A (11$\bar{2}$0) slab of hexagonal YGa$_{2}$ intermetallic (P6/mmm, no. 191) (10.6 Å slab) was studied in optB88-vdW (remark: doubtful: it includes the strain energy of another functional's geometry), where its surface energy equals 1.29 J/m2.